Simulation summary

* KLiTaNbO6 in C2, monoclinic: PBEsol (remark: doubtful: the cell and its end members may not have kept one structure) energy of mixing from KLiTa2O6 and KLiNb2O6 in the C2 structure -1.518 meV/atom